Compound & Space group & System & experiment & Method & Remark & Result \\
\hline
Ge3Ni2Pt2Si & Pm & - & - & DFT (r2SCAN) & - & DOS near EF (about ±0.2 eV) 0.290 states/eV per atom \\
Fe2Ni2Pd3Rh & Pmmm & - & - & DFT (LDA) & - & DOS near EF (about ±0.2 eV) 0.957 states/eV per atom; spin polarisation in the vicinity of the Fermi level -36.38 %; max. atomic spin moment ms 2.948 μ_B \\
Au4SbAs & P4mm & on the lattice of Cu4SbAs & - & PBE+D3(BJ) & - & DOS near EF (about ±0.2 eV) 0.313 states/eV per atom \\
zirconium monobromide & R-3m & +2.4% equibiaxial strain in (0001) & - & DFT (LDA) & doubtful & DOS near EF (about ±0.2 eV) 0.176 states/eV per atom \\
NdRh3C & Pm-3m & +0.75% biaxial strain in the (001) plane & - & DFT (r2SCAN) & doubtful & DOS near EF (about ±0.2 eV) 0.154 states/eV per atom \\
alpha-iron & - & - & ordered moment = 2.175 μB (α, for Fe, 300 K, spin moment) & LAK & - & DOS near EF (about ±0.2 eV) 0.737 states/eV per atom; average vF 4.911 10⁵ m/s; spin polarisation in the vicinity of the Fermi level -69.08 %; max. atomic spin moment ms 2.902 μ_B \\
Se4SnTa & - & two-dimensional (2D) nanosheet & - & WC & - & DOS near EF (about ±0.2 eV) 0.442 states/eV per atom \\
FeMn2Ni & P4/mmm & -1.5% equibiaxial strain in (100) & - & DFT (PBE) & - & DOS near EF (about ±0.2 eV) 0.970 states/eV per atom; average vF 2.382 10⁵ m/s; spin polarisation in the vicinity of the Fermi level 26.27 %; max. atomic spin moment ms 2.713 μ_B \\
ZrTiSiGe & Pmmm & +1% uniaxial strain along [001] & - & DFT (r2SCAN) & - & DOS near EF (about ±0.2 eV) 0.438 states/eV per atom; average vF 3.917 10⁵ m/s \\
rock salt vanadium monocarbide & Fm-3m & pressurized to 3 GPa & - & revTPSS & - & DOS near EF (about ±0.2 eV) 0.541 states/eV per atom; average vF 4.846 10⁵ m/s \\
AgAl2SbSn2 & P-6m2 & pressurized to 6 GPa & - & LAK & doubtful & DOS near EF (about ±0.2 eV) 0.337 states/eV per atom \\
AlMoOs2 & Fm-3m & - & - & DFT (PBEsol) & - & DOS near EF (about ±0.2 eV) 0.603 states/eV per atom; average vF 3.597 10⁵ m/s; G_VRH 123.4 GPa; E_VRH 325.2 GPa; elastic stiffness constant C11 423.2 GPa; elastic stiffness constant C12 235.2 GPa \\